| Crystal | Space group | System | Theory | Remark | Result |
|---|---|---|---|---|---|
| cubic zirconium(IV) nitride | - | point defect Cu_Zr, 16.7% Cu-doped | r²SCAN | - | average distance from the impurity site to the 8 nearest atoms 2.378 angstrom; relative change in mean atomic volume -1.585 % |
| full-Heusler FeCo₂Si | - | point defect Re_Si, 1-in-8 replacement | GGA-PBEsol | - | average distance from the impurity site to the 8 nearest atoms 2.518 angstrom; relative change in mean atomic volume 0.614 % |
| triclinic ReNbS₄ | P1̄ | point defect Ta_Nb, 1-in-6 replacement | r²SCAN+D3(BJ) | - | average distance from the impurity site to the 8 nearest atoms 2.579 angstrom |
| Sc3Rh2Pt | P4/mmm | Ti substituting for Sc (next to 4 Pt and 4 Rh), 8.33% Ti | r²SCAN | - | average distance from the impurity site to the 8 nearest atoms 2.729 angstrom; relative change in mean atomic volume -0.903 % |
| orthorhombic calcium zirconate | - | point defect Ta_Ca, 25% Ta-doped | HSE | doubtful: the result may have an error that comes from the set-up or the analysis | average distance from the impurity site to the 8 nearest atoms 2.349 angstrom |
| orthorhombic Cu₂SrO₃ | Cmmm | point defect Ti_Sr, 1-in-6 replacement | r²SCAN | - | average distance from the impurity site to the 8 nearest atoms 2.326 angstrom; relative change in mean atomic volume -0.372 % |
| NbTe4 | C2/c | Pd substituting for Nb, 1 in 6 | GGA-PBEsol | - | average distance from the impurity site to the 8 nearest atoms 2.994 angstrom; relative change in mean atomic volume 2.425 % |
| tetragonal strontium hafnate | I4/mcm | Sr-site vanadium, 1-in-8 replacement | r²SCAN | doubtful: the cell's symmetry or starting geometry may have kept it from a lower structure | average distance from the impurity site to the 8 nearest atoms 2.679 angstrom |